First-principles data

Compound  Space group  Case  Functional  Remark  Result
amorphous gallium-zinc oxide (2:1 Ga:Zn)  -  24 Zn atoms, quenched sample no. 2, free of defects  r²SCAN with semicore states  such values missed their lab check; a learned potential made the glass  ⁶⁷Zn C_Q magnitude averaged over all sites 26.1 MHz; mean absolute ⁶⁷Zn quadrupolar coupling constant C_Q over the 18 sites coordinated by 4 O atoms 25.3 MHz; mean absolute ⁶⁷Zn quadrupolar coupling constant C_Q over the 5 sites coordinated by 5 O atoms 21.6 MHz
clean Ge(001)-(2×1) surface, εxx = εyy = −1.5%  -  reaction AsH3(g) → AsH2* + H* (dissociative adsorption) at the two atoms of one dimer (bare Ge and bare Ge), 2.48 nm² supercell  r²SCAN+rVV10  this method missed its lab check on barriers  barrier height referenced to the adsorbed state 0.73 eV; ETS relative to separated reactants -0.09 eV; reverse barrier height Eb,rev 1.65 eV
alpha-cristobalite SiO2 (101) surface carrying 4.9 × 10¹⁴ single silanols/cm²  -  band of the antisymmetric C-H stretch of CH3 bonded to N (the lower in wavenumber of 2 such; 3 modes per cell) at the reacting site after the step O-Hf(C5H5)(NMe2)2* → O-HfH(C5H5)(NMe2)* + MeN=CH2 (earlier: HfCp(NMe2)3 binds at O-H and loses NMe2 as HNMe2), 1.6 nm² surface cell  rev-vdW-DF2  the product may have lower forms  average interatomic distance in the bonds that stretch 1.107 Å
planar-constrained hexagonal h-Ga0.75Sc0.25N with 16.7% of the cations replaced by Y  -  relaxed lattice parameters and positions (zero stress), one Ga28Sc12Y8N48 SQS, no configurational averaging  r²SCAN+rVV10  -  ECN(N) 4.0; average bond length of N 2.066 Å
F2 on a-Al2O3 with 7.2 F per nm²  -  0.90 intact molecules per nm²  r²SCAN+rVV10  one small patch, and a learned potential made the glass; the surface is metastable, as it has a lower form; at best metastable, as a reacted form is lower in r2SCAN+rVV10  E_def,surf 0.05 eV; energy cost of distorting the adsorbate from its free geometry to its adsorbed geometry 0.05 eV; interaction energy between the deformed adsorbate and the deformed surface -0.46 eV; adsorption energy contribution from nonlocal vdW correlation -0.10 eV; change in zero-point energy upon adsorption 0.02 eV; maximum adsorbate vibrational wavenumber (harmonic approximation) 755 cm-1
reactant complex for MoO2Br2 + cyclo[NHSiH2NHSiH2] → MoO2(NHSiH2NHSiH2Br)Br in the gas phase  -  singlet; second reactant: a molecular model of a silazane ring of two Si; surface modeled: silicon nitride  r²SCAN-D4//ωB97X-D3(BJ)  not checked against measurements; a structure keeps a stray imaginary mode  H(298 K) − ΣH(free reactants, 298 K) -48.3 kJ/mol
amorphous In-Ga-Zn oxide (In:Ga:Zn = 3:2:1)  -  In atom (bonded to 6 O; 3.74 Å from the defect) at an O vacancy holding two H (charge 0; as two H on metals; the missing O was bonded to 2 In, 1 Ga and 1 Zn; nearest metals Zn at 1.9 Å, Ga at 2.1 Å, In at 2.5 Å, In at 3.1 Å and In at 3.6 Å)  HSE06 on r²SCAN geometries  such values missed their lab check, which had only other elements; a learned potential made the glass  ¹¹⁵In quadrupolar coupling constant C_Q 136 MHz
HfSiO4  I41/amd  Al on Si's site, in its lowest form at each charge  HSE06  not checked against measurements  minimum principal component of the elastic dipole tensor, charge state -1, Fermi level at the valence band maximum (positive for expansion) 5.9 eV; median eigenvalue of Pij for q = -1 and EF = Ev (positive = lattice expansion) 5.9 eV; largest principal value of the elastic dipole tensor in charge state -1 with the Fermi level at the VBM (positive for lattice expansion) 13.1 eV
brookite TiO2 with 2 Nd substituting for Ti and 1 O vacancy per 8 formula units  -  minimum-energy configuration among those examined, no residual stress, sp. gr. P-1  HSE06 on r²SCAN+rVV10 geometries  not checked against measurements; the brookite cell is probably only metastable; the brookite cell is partly reconstructed; the brookite cell's phonons weren't tested; 4f levels left out  computed electronic band gap 4.8 eV
zinc-blende ZnTe  -  O interstitial  HSE06  a further charge may be stable; a lower state may be missing; this method missed its lab check  most positive stable charge state 0.00 e; lowest stable defect charge state -2 e
dissociative electron attachment to gas-phase TaS producing Ta⁻ and S  -  -  PBE0-D3(BJ)//ωB97X-D3(BJ)  not checked against measurements; includes a large, rough spin-orbit shift; a ground state's spin is unsure; an atom's spin-orbit lowering may be too small  minimum energy thermochemically required for the reaction at 0 K 5.29 eV
gas-phase dissociation SiEtF → SiEt + F  -  -  B2GP-PLYP-D3(BJ)//ωB97X-D3(BJ)  not checked against measurements  energy required to break the bond at T = 0 K 6.25 eV
OH-terminated amorphous InGaZnO4 (6.9 OH/nm²)  -  reaction O-TiCl3* + H2O → O-TiCl2(OH)* + HCl (co-reactant's ligand exchange; following O-H* + TiCl4 → O-TiCl3* + HCl; the grafted Ti is bonded to one O and one OH of the surface), 1.16 nm² supercell  rev-vdW-DF2//r²SCAN+rVV10  not checked against measurements; one patch of a glass that a learned potential made  precursor-state adsorption energy before reaction (negative = bound) -0.70 eV; ΔE_rxn from the separated reactants to the separated products 0.04 eV; reaction energy from separated reactants to adsorbed products, before desorption -0.31 eV; E_des of the gaseous product 0.35 eV
amorphous WO3, OH coverage 4.1 nm⁻² (native WOx model)  -  reaction [C4H12NSi]H* + MoO2Cl2 → [C4H12NSi]MoO2Cl* + HCl at a full inhibitor layer of bis(dimethylamino)dimethylsilane (bound by SiMe2(NMe2)2 + 2 H* → SiC4H13N* + C2H7N; 2.0 per nm²), supercell area 1.46 nm², p_gas = 10 Pa  transition-state theory on rev-vdW-DF2//r²SCAN+rVV10  not checked against measurements; a product has no bond to the surface, and might desorb; from a constrained structure, not a true saddle; one patch of a glass that a learned potential made; other bonds change too; the reference layer relaxed to a lower form; with estimated vibrations  log10 of the rate constant of the reverse reaction in s⁻¹ at 400 °C 8.6
gas-phase reaction SiH3(OMe) → SiH3 + OMe  -  -  PBE0-D3(BJ)  -  length of the Si-O bond to the dissociating ligand before dissociation 1.642 Å; total Mayer-Wiberg bond order to the leaving ligand 0.79; relaxed force constant (1/compliance constant) of the scissile bond 468 N/m; Bader fragment charge of the leaving ligand before dissociation -0.82 e; ΔE_elec for dissociation into unrelaxed fragments 455 kJ/mol
rocksalt-TiC(001)/fcc-Ir(111) interface  -  from bottom to top, interface supercell of 11:16 surface cells, strain no more than 1%, close-packed rows 4° off those of the crystal before  PBEsol + Landauer transport  the same calculation in r2SCAN missed its lab check on sharp joins of pure metals; an idealized interface  specific resistance 3.40 fΩ m²; average electron backscattering probability at the interface for incidence from the lower TiC 38.5 %; average probability that an electron coming from the upper Ir is reflected 90.1 %; area-normalized Landauer conductance 0.1894 ×10¹⁵ S/m²
the reaction H2O* + O* → 2 OH* on Ru(0001) precovered with 9.8 CO per nm²  -  1.02 nm² cell  harmonic transition-state theory on rev-vdW-DF2  this method missed its lab check on clean surfaces' barriers  log10(kf/s⁻¹) at 200 °C, per site at unit coverages 7.0; log10(kf/s⁻¹) at 300 °C, per site at unit coverages 8.0; log10(kf/s⁻¹) at 400 °C, per site at unit coverages 8.7; log10 of the reverse rate coefficient in s⁻¹ per surface site at 300 °C, for unit coverages of the reacting species 8.5
third intermediate in the aqueous cleavage of the Si-N bond of Si(NH2)3-NH2 (a cluster model of silicon nitride) by H3PO4  -  3 further explicit waters, etchant at 1 mol/L, associative path; at this point: adduct  ωB97M-V/SMD//B3LYP-D4  -  WBI(Si–N_leaving) 0.49; net atomic charge of the silicon centre from intrinsic atomic orbitals 1.76 e; net atomic charge of the leaving N from IAO population analysis -0.78 e; WBI(Si–O, new bond) 0.72
Si at the Σ3 (112)[1-10] symmetric tilt grain boundary in fcc Al  -  one solute atom per 0.78 nm²  PBEsol  only its sign in r2SCAN was checked against measurements  effect of solute on work of separation, per solute atom, Rice-Wang (positive = cohesion-enhancing, negative = embrittling), without solute rearrangement to other surface sites 0.09 eV
gaseous InMe2(nPr)⁻  -  doublet, anion of: dimethyl(propyl)indium  ωB97X-D3(BJ)  -  net atomic charge of indium in the Hirshfeld scheme 0.10 e; q_Hirshfeld per Me ligand -0.36 e; Hirshfeld charge on the propyl ligand -0.38 e; unpaired spin population on indium from Hirshfeld analysis 0.74; Hirshfeld spin population of each methyl group bound to the central atom 0.08; Hirshfeld spin population on the propyl ligand 0.09
AlN(0001) with 3/4 ML NH2 and 1/4 ML NH3 on the top-layer Al atoms  -  reaction NH2* + aniline → NHPh* + NH3, supercell area 1.00 nm², p_gas = 10 Pa  transition-state theory on ωB97M-V//r²SCAN+rVV10  r2SCAN+rVV10 missed its lab check on sticking probabilities; a higher saddle may lie on the way; the polar slab has an unscreened field; the saddle may be that of another motion  activation energy for reaction out of the adsorbed state from the Arrhenius equation at 250 °C 1.87 eV; log10 of the rate constant from the adsorbed state in s⁻¹ at 250 °C -6.0; log10 of the rate constant of the reverse reaction in s⁻¹ at 250 °C 3.6; log10 of the reactive sticking coefficient at 250 °C -16.7
SiO2 on InGaZnO4 (both amorphous)  -  Ga atom (bonded to 4 O at 1.83 to 1.90 Å; 2.4 Å from the defect's centre; 6.0 Å into the amorphous InGaZnO4 from the interface) at an O vacancy with added H (charge +3; 6.3 Å into the amorphous InGaZnO4 from the interface) in a stack  HSE06 ΔSCF  atoms' shifts narrowly missed their lab check; one small model of the interface; includes a wider rearrangement of the stack; atoms move off their sites; the passivant doesn't stay bonded at the defect  Ga 2p core-level shift relative to the same atom in the defect-free structure 0.98 eV
interstitial hydrogen near the interfaces of a Hf0.5Zr0.5O2/SiO2 bilayer dielectric on Si(001)  -  2.0 Å into the amorphous Hf0.5Zr0.5O2 from interface 3, the second interface of SiO2 with Hf0.5Zr0.5O2, bonded to 1 O at charge +1, bonded to 1 Hf + 1 Zr at charge -1  TASK  one site in one model; shallow levels aren't counted; its depth differs with its charge  charge state of lowest formation energy with EF at the silicon valence band edge 1 e; defect charge state with the Fermi level at the Si conduction band edge -1 e
ZnO  P63mc  intrinsic I2 fault on the (0001) plane, εxx = εyy = +2% with x and y in the plane, one per 51 Å in a periodic cell  HSE06 on r²SCAN geometries  not checked against measurements  computed narrowing of the energy gap Eg 0.126 eV; ΔE_VBM (E_VBM minus that of the perfect crystal) 0.075 eV; conduction-band-edge shift with respect to the defect-free crystal, ΔE_CBM -0.050 eV; computed Eg without the fault 2.545 eV